{"formula": "hexagonal MgAu2Ga", "sg": "#194", "case": "+1% biaxial strain in the (11-20) plane", "xc": "r2SCAN", "out-of-plane strain normal to (11-20) [%]": -0.986}
{"formula": "γ-InSe", "sg": "R3m", "case": "+2% uniaxial strain along [1-100], other dimensions held", "xc": "PET-OMAD-S+D3(BJ) (machine-learned potential)", "E(ε) − E(0) [meV atom⁻¹]": 2.219, "uniaxial normal stress (compression negative) [GPa]": 1.290}
{"formula": "cubic Sr2CoTaO6", "sg": "#225", "xc": "r2SCAN", "median energy of optical excitations [eV]": 6.163}
{"formula": "monoclinic MnGeSe4", "sg": "#12", "case": "on the lattice of MnGeS4", "xc": "PBEsol+DMFT", "computed band gap E_g [eV]": 0.00}
{"formula": "hexagonal potassium bismuthide", "sg": "#194", "case": "at 2 GPa", "xc": "LDA", "lowest zone-center optical phonon frequency (negative if imaginary) [cm⁻¹]": 30.88}
{"formula": "Pb4SnSe3Te2", "sg": "I4mm", "case": "+2% biaxial strain in the (001) plane, other dimensions held", "xc": "TASK", "computed band gap E_g [eV]": 1.23}
{"formula": "TiTaRe4", "sg": "F-43m", "xc": "HSE06", "computed band gap E_g [eV]": 0.00}
{"formula": "monoclinic ordered Sc2Te0.5Se2.5", "sg": "#5", "xc": "HSE06", "shortest Te–neighbor distance in the first coordination shell [angstrom]": 2.844, "longest Te–neighbour distance in the first coordination sphere [angstrom]": 2.889}
{"formula": "orthorhombic Mg2Cd3AuCu2", "sg": "#21", "xc": "r2SCAN", "density of electronic states g(E) within roughly 0.2 eV on either side of the Fermi level [states/eV per atom]": 0.225}
{"formula": "Co3Cu2Al", "sg": "C2/m", "xc": "SevenNet-0 (machine-learned potential)", "atomic volume [Å^3/atom]": 11.5}
{"formula": "orthorhombic Nb2TiCrN4", "sg": "#74", "xc": "SevenNet-l3i5 (machine-learned potential)", "remark": "without LO-TO splitting", "highest phonon wavenumber at q = 0 (without LO–TO splitting) [cm⁻¹]": 554}
{"formula": "monoclinic Cs2CaZn2S4", "sg": "#12", "xc": "r2SCAN+SOC", "atomic volume [Å^3/atom]": 26.7}
{"formula": "Ti3Co2Cu", "sg": "P4/mmm", "case": "+0.75% shear strain between [001] and [100]", "xc": "r2SCAN", "avg. NN distance r_NN [angstrom]": 2.564, "shortest Co–neighbor distance in the first coordination shell [angstrom]": 2.547, "longest Co–neighbour distance in the first coordination sphere [angstrom]": 2.573}
{"formula": "cubic potassium thioarsenate (K3AsS4)", "sg": "#217", "xc": "r2SCAN+D3(BJ)-ATM", "heat of formation [eV per atom]": -1.10}
{"formula": "orthorhombic ordered Hf0.25Zr0.75Co", "sg": "#47", "xc": "MACE-MPA-0 (machine-learned potential)", "bulk modulus K [GPa]": 131}
{"formula": "triclinic C18H18Cl2N2O2", "sg": "#2", "case": "-1% biaxial strain in the (010) plane", "xc": "rVV10", "remark": "doubtful", "direction-averaged hole mass m_h (harmonic mean) [m_0]": 3.377}